DFT results

PET-MAD-S 1.6 (machine-learned potential) predicts that the (11-20) surface of MgZnTe2 (P3m1) (8.8 Å film) has a surface energy γ of 0.3 J m-2.

r2SCAN+rVV10 predicts that the (001) surface plane of SrZrO3 (Pnma) (8.6 Å film) (remark: doubtful: it includes the strain energy of another functional's geometry) has a surface energy γ of 1.5 J m-2.